First-principles data

Task: estimate the r2SCAN+U result for AgNi2GaF8 (space group Cmmm).
Answer: largest on-site spin moment (sphere-integrated) 1.75 μ_B

Q: What does DFT (r2SCAN) give for CdTcO4Cl (space group C2/m)?
A: The per-atom electron population of the occupied Cl(3p) states is 5.6 and the normalized first moment of the occupied Cl 3p projected density of states about the VBM is -0.84 eV.